crystal	case	theory	remark	magnetisation integrated within the HfCl4 group's atomic spheres at t = 806.02 fs [Bohr magnetons]	magnetisation integrated within the HfCl4 group's atomic spheres at t = 893.02 fs [Bohr magnetons]	magnetisation integrated within the HfCl4 group's atomic spheres at t = 980.01 fs [Bohr magnetons]	magnetisation integrated within the HfCl4 group's atomic spheres at t = 1064.01 fs [Bohr magnetons]
reconstructed bare monoclinic HfO2(001) with O then replaced by 2 Cl at 5.7 per nm²	recoil ejection of HfCl4 from the surface, kick along the outward normal to the group HfCl4 as a whole with ligands that it shared with its neighbours, which has 2 Hf-O and 3 Cl-Hf bonds to the surface and whose Hf lies 2.26 Å below the highest atom, 1.06 nm² cell at 0 K, one trajectory after a recoil of 6.713 eV	r2SCAN molecular dynamics	may be off, as the trajectory didn't conserve energy well	0.00	0.00	0.00	0.00